DFT results

EAM (force field) predicts that TaTiPt10 [C2/m] has a volume of 15.4 Å³ per atom.
PBEsol predicts that ScPdAs2 [P4/nmm] has a volume of 17.1 Å³ per atom.
HISS predicts that Sc8SnPb3N2 [Amm2] has a theoretical band gap of 0.00 eV.
HSE06 gives Nb2BiS6 [C2/m] a theoretical band gap of 0.00 eV.